| Formula | Space group | Functional | Result |
|---|---|---|---|
| ordered Ta0.5Nb0.5 | Fd-3m | DFT (r2SCAN) | C_abs/V of a small sphere in water (400–700 nm) 15 μm²/μm³; C_abs/V of a small sphere in water (700–1350 nm) 4.5 μm²/μm³ |
| Li2CaNiH8 | P-3m1 | DFT (r2SCAN) | E_f -0.34 eV per atom |
| CsPaCl5 | C2/c | hybrid DFT (HSE06) | calculated smallest direct gap 3.29 eV |
| YIrCu4 | F-43m | DFT (r2SCAN) | unscreened plasma energy of the conduction electrons 3.38 eV; lowest plasmon excitation energy 8.64 eV; −Re(ε)/Im(ε) at a wavelength of 633 nm 0.05; solar absorptance αs (opaque) 39 %; visible transmittance T_vis at a film thickness of 10 nm 19 %; average interband ε₂ between 800 and 2500 nm 40 |